Simulation summary

MnP-type PdGe [Pnma] by HISS => density of states within about 0.4 eV of the Fermi level 0.201 states/eV per atom
Ni4Si [I4/m] by DFT-r2SCAN => density of states within about 0.4 eV of the Fermi level 1.123 states/eV per atom